HgO in P3221, +2% uniaxial strain along [11-20], other dimensions held
functional: r2SCAN+D3(BJ)
energy relative to the unstrained structure: 0.865 meV per atom
uniaxial tensile stress (negative in compression): 1.192 GPa

chalcopyrite InAgSe2 in I-42d, (110)-plane biaxial strain: +1%
functional: OFR2
energy relative to the unstrained structure: 1.057 meV per atom
mean in-plane normal stress in the tension-positive convention: 0.715 GPa

SnGe2C3Si2 in P1, (001)-plane biaxial strain: +2.4%
functional: PBEsol
energy relative to the unstrained structure: 11.82 meV per atom
mean in-plane normal stress in the tension-positive convention: 5.448 GPa

ZnTa2O6 in C2, +2.4% biaxial strain in the (001) plane, other dimensions held
functional: PET-MAD-S 1.6 (machine-learned potential)
energy relative to the unstrained structure: 13.12 meV per atom
mean in-plane normal stress in the tension-positive convention: 6.850 GPa

YLiCs2I6 in Fm-3m, +1% [110] uniaxial strain
functional: r2SCAN
energy relative to the unstrained structure: 0.245 meV per atom
uniaxial tensile stress (negative in compression): 0.201 GPa

LiCo2IO6 in R3, +1.5% biaxial strain in the (10-10) plane, other dimensions held
functional: CHGNet 0.3.0 (machine-learned potential)
remark: doubtful: the cells may differ in a second way, such as a distortion that only some of them made, so their differences needn't come from the stated change
energy relative to the unstrained structure: -15.23 meV per atom
mean in-plane normal stress in the tension-positive convention: -1.370 GPa

Mg2Sn3Se2Te3 in Immm, (001)-plane biaxial strain: -0.75%
functional: r2SCAN
energy relative to the unstrained structure: 1.033 meV per atom
mean in-plane normal stress in the tension-positive convention: -0.767 GPa

CdZnFr2As2 in P-6m2, (0001)-plane biaxial strain: +1.5%
functional: PET-MAD-S 1.6 (machine-learned potential)
energy relative to the unstrained structure: 4.088 meV per atom
mean in-plane normal stress in the tension-positive convention: 1.221 GPa

ZnTe in P63mc, +2% biaxial strain in the (0001) plane, other dimensions held
functional: PET-OMat-S (machine-learned potential)
energy relative to the unstrained structure: 7.083 meV per atom
mean in-plane normal stress in the tension-positive convention: 1.879 GPa

Mg3BN3 in P4/mmm, (100)-plane biaxial strain: +0.75%
functional: PET-MAD-S 1.6 (machine-learned potential)
energy relative to the unstrained structure: 1.190 meV per atom
mean in-plane normal stress in the tension-positive convention: 2.345 GPa

CsKTi2O12I2 in C2, +1.6% biaxial strain in the (001) plane
functional: r2SCAN
energy relative to the unstrained structure: 1.526 meV per atom
mean in-plane normal stress in the tension-positive convention: 1.083 GPa

nevskite (BiSe), +1.5% [1-100] uniaxial strain
functional: r2SCAN+D3(BJ)
energy relative to the unstrained structure: 0.885 meV per atom
uniaxial tensile stress (negative in compression): 0.764 GPa